Calculated properties

At the r2SCAN with HSE06 band edges level, Sn on Ca's site in Ca6SnO8 (space group Fm-3m) (in the growth that favours it most) (remark: further charges may be stable) shows a formation energy with Fermi level at valence band top (charge +2) of -4.74 eV, a formation energy with Fermi level at valence band top (charge +1) of -1.26 eV and a formation energy with Fermi level at valence band top (charge 0) of 1.77 eV.

According to hybrid DFT (HSE06), the (100) surface plane of BaSrHfSnO6 (space group #216) (BaSrO2-terminated, with HfSnO4 beneath, from the bulk band edges) has an ionization potential of 5.11 eV.